First-principles data

r2SCAN gives CsSb4F13 in I-4 an electron density of states mass of 3.8 m_e, an effective density of conduction states at 300 K of 1.8e+20 per cm³, a distance to the next conduction band of 0.43 eV, a hole mass of 6.2 m_e, a hole density of states mass of 6.3 m_e and an effective density of valence states at 300 K of 4e+20 per cm³.
r2SCAN predicts that CaSiO3 in Imma has a mean electron mass of 0.43 m_e.
r2SCAN predicts that BiCoSc4 in C2/c, No. 15 has an electrons per atom (filled shells, Sc 3d) of 1.9, a band centre from the Fermi level (filled shells, Sc 3d) of -1.48 eV, an electrons per atom (filled shells, Co 3d) of 7.9, a band centre from the Fermi level (filled shells, Co 3d) of -2.01 eV, an electrons per atom (filled shells, Bi 6s) of 1.7 and a band centre from the Fermi level (filled shells, Bi 6s) of -11.58 eV.
r2SCAN predicts that TlSbF6 in R-3m has a field gradient Vzz (Tl) of 2.91 ×10²¹ V/m², a field gradient's asymmetry (Tl) of 0.00, a field gradient Vzz (Sb) of -1.61 ×10²¹ V/m², a field gradient's asymmetry (Sb) of 0.00, a quadrupole coupling size (Sb) of 21.2 MHz and a highest NQR line (Sb) of 6.35 MHz.
r2SCAN+U+rVV10 gives MnF4 in C2/c, No. 15 an electron mass (along c) of 0.77 m_e.
r2SCAN gives Ga2Ag9La3 in Immm, No. 71 a field gradient Vzz (Ga) of -4.82 ×10²¹ V/m², a field gradient's asymmetry (Ga) of 0.13, a quadrupole coupling size (Ga) of 19.9 MHz and a highest NQR line (Ga) of 9.99 MHz.
r2SCAN predicts that cubic Laves phase Fe2Yb has a nearest neighbours (Fe–Fe) of 2.60 Å and a nearest neighbours (Yb–Fe) of 3.05 Å.
r2SCAN+U predicts that CoYSr3O6 in R-3c, No. 167 has a quadrupole coupling size (O) of 4.37 MHz and a highest NQR line (O) of 1.30 MHz.
HSE06 gives C12H12Cu3N8 in P-1 a calculated least direct gap of 3.14 eV.
r2SCAN gives Zn4Ir3Ni in I4/mmm, No. 139 a resistivity times mean free path along worst axis of 11.5 ×10⁻¹⁶ Ω m².
HSE06 predicts that Pt3LaS4 in Pm-3n, No. 223 has a calculated band gap with spin-orbit coupling of 0.00 eV.
r2SCAN gives TlP2IO8 in C2/m, No. 12 a mean Bader charge (Tl) of 0.90 e, a mean Bader charge (P) of 3.84 e, a mean Bader charge (I) of 2.82 e and a mean Bader charge (O) of -1.43 e.
r2SCAN gives Sc3IrGe3 in Pnma a calculated band gap of 0.00 eV.
r2SCAN predicts that Ag8Sb5As3S16 in P1, No. 1 has a hole mass (at 9° from the normal to the bc plane) of 0.55 m_e, a hole mass (at 3° from c) of 1.6 m_e and a hole mass (at 9° from the normal to the ac plane) of 3.8 m_e.
r2SCAN predicts that K3(CO3)F in R-3c has an electrons per atom (filled shells, K 3p) of 6.0, a band centre from the valence band top (filled shells, K 3p) of -12.19 eV, an electrons per atom (filled shells, C 2p) of 1.4, a band centre from the valence band top (filled shells, C 2p) of -5.66 eV, an electrons per atom (filled shells, O 2p) of 4.9 and a band centre from the valence band top (filled shells, O 2p) of -2.76 eV.
r2SCAN gives Al5Zn3Sr2 in Ibam, No. 72 a resistivity times mean free path along worst axis of 16.8 ×10⁻¹⁶ Ω m².